## cubic Rb2Pt (Fm-3m)
TASK results
remark: doubtful
hole mass (harmonic mean over directions): 8.457 m_e

## monoclinic W4S6TeSe (Cm)
r2SCAN+D3(BJ) results
hole mass (harmonic mean over directions): 0.777 m_e
highest zone-centre vibration of the computed cell: 423.5 cm⁻¹
energy of mixing from W2S3Se and W2S3Te in the Pm structure: 0.958 meV/atom

## Zn2Cd3HgO6 (P1)
HSE06 results
hole mass (harmonic mean over directions): 0.404 m_e

## trigonal GeAs4STe6 (P-3m1)
LDA results
remark: doubtful: the gap is so narrow that the bands may be inverted
hole mass (harmonic mean over directions): 0.057 m_e

## cubic TaRhGe (F-43m)
PBEsol results
remark: doubtful
hole mass (harmonic mean over directions): 0.506 m_e

## orthorhombic Sr3Zn2O5 (Immm)
r2SCAN results
remark: doubtful
hole mass (harmonic mean over directions): 1.820 m_e

## rhombohedral Be3Cd2Zn2Se7 (R3m)
HLE16 results
hole mass (harmonic mean over directions): 0.756 m_e

## monoclinic RbAuTeSe2 (C2/c)
r2SCAN results
hole mass (harmonic mean over directions): 0.709 m_e
highest zone-centre vibration of the computed cell: 229.1 cm⁻¹

## orthorhombic K4IBrCl2F4 (Amm2)
LDA results
hole mass (harmonic mean over directions): 1.176 m_e
highest zone-centre vibration of the computed cell: 383.0 cm⁻¹
energy of mixing from K2BrClF2 and K2IClF2 in the I4mm structure: -1.594 meV/atom

## tetragonal barium indate (Ba2In2O5) (P4/mmm)
r2SCAN results
remark: doubtful
hole mass (harmonic mean over directions): 0.846 m_e

## tetragonal InAl4Sb5 (I-4)
r2SCAN+D3(BJ) results
hole mass (harmonic mean over directions): 0.179 m_e

## CdTiWO6 (P312)
mTASK results
hole mass (harmonic mean over directions): 1.001 m_e

## KAlSe2 (C2)
WC results
hole mass (harmonic mean over directions): 1.780 m_e

## tetragonal In2Al3Sb5 (I-4m2)
EV93 results
hole mass (harmonic mean over directions): 0.150 m_e

## HfGeO4 (Pmn21)
r2SCAN results
remark: doubtful
hole mass (harmonic mean over directions): 2.140 m_e

## Ba3CaSe4 (P4/mmm)
TASK results
hole mass (harmonic mean over directions): 0.636 m_e